{"compound": "amorphous InGaZnO4 of low density (4.75 g/cm³)", "system": "Zn atom (bonded to 3 O; 3.28 Å from the defect) at an O vacancy (charge +2; the missing O was bonded to 1 In and 2 Ga; nearest metals In at 2.5 Å, Ga at 2.6 Å, Ga at 2.8 Å, Zn at 3.3 Å and Zn at 3.3 Å)", "method": "LAK on r2SCAN geometries", "remark": "such values missed their lab check; a learned potential made the glass", "⁶⁷Zn quadrupole coupling constant (C_Q) [MHz]": 52.2}